First-principles data

RhZn$_{2}$Ga(011) (space group Cmme, orthorhombic)
functional: r2SCAN+rVV10
E$_{vac}$ − E$_{F}$: 4.7 eV

Ba$_{3}$GeI$_{2}$(001) (space group C2/m, monoclinic)
functional: DFT (r2SCAN)
remark: may be polar
E$_{surf}$: 0.5 J m⁻²

SrCa$_{2}$B$_{12}$O$_{21}$ (space group Pm, monoclinic)
functional: DFT (r2SCAN)
magnetization M: 0.0 μ_B/atom

Zr$_{6}$Pt$_{7}$Ga$_{16}$ (space group Fm-3m, cubic)
functional: DFT (r2SCAN)
formation energy: -0.7 eV per atom

CeTe3O8 (space group Ia-3)
functional: DFT (r2SCAN)
formation energy: -1.7 eV per atom

NiBe$_{3}$(111) (space group Fm-3m, cubic), spin-unpolarized
functional: DFT (r2SCAN)
E$_{surf}$: 2.3 J m⁻²

CaIrIn$_{4}$ (space group Pmma, orthorhombic)
functional: DFT (r2SCAN)
D$_{calc}$: 8.26 g cm⁻³
signed distance to the hull of all other phases (positive above): -17 meV per atom
atomization energy per atom: 3.60 eV per atom
electronic density of states at the Fermi level N(E$_{F}$): 0.21 per eV per atom

GdTi(BO$_{3}$)$_{2}$ (space group P-1, triclinic)
functional: r2SCAN+U
bulk elastic modulus: 162 GPa

MgCdS$_{2}$ (space group R-3m, rhombohedral)
functional: hybrid DFT (HSE06)
theoretical smallest valence-to-conduction band separation at the same k-point: 2.64 eV

Mg$_{6}$Nb$_{5}$O$_{17}$(PO$_{4}$) (space group P1, triclinic)
functional: r2SCANh
atomic volume: 12 Å^3/atom

perovskite SrBiO$_{3}$
functional: DFT (r2SCAN)
bulk elastic modulus: 122 GPa

In$_{8}$Ga$_{3}$AlAs$_{12}$(107) (space group I-4, tetragonal)
functional: DFT (r2SCAN)
E$_{surf}$: 0.7 J m⁻²

La$_{2}$Al$_{9}$ (space group Cmcm, orthorhombic)
functional: r2SCAN, from the Fermi surface
mean plasma frequency: 3.69 eV

V$_{2}$W$_{2}$O$_{11}$ (space group P-1, triclinic)
functional: r2SCAN+D4
atomic volume: 14 Å^3/atom

Y$_{7}$Ga$_{16}$Sb (space group Cm, monoclinic)
functional: DFT (r2SCAN)
atomic volume: 21 Å^3/atom

Na$_{2}$(NH$_{3}$)$_{2}$Te(001) (space group C2/m, monoclinic)
functional: HSE06, as a correction to r2SCAN+rVV10
HSE06 ionisation potential (IP): 3.60 eV
depth of the HSE06 conduction band minimum below the vacuum level: 0.81 eV